Simulation summary

rev-vdW-DF2//r2SCAN+rVV10 gives the reaction Ru(EtCp)2 → C14H17Ru* + H* (by C-H scission, on the surface's metal atoms; Ru(EtCp)2 = bis(ethylcyclopentadienyl)ruthenium) at a full inhibitor layer of butanethiol (bound by BuSH → C4H9S* + ½ H2; 5.6 per nm²) on bare (100) face of TiN (1.78 nm² supercell) (remark: not checked against measurements; from a constrained structure, not a true saddle; the inhibitors move aside, over an unknown barrier; the reference layer relaxed to a lower form) an energy of the transition state with respect to the separated reactants of 3.94 eV and a ΔETS, inhibited minus uninhibited surface, each at its best site of 3.45 eV.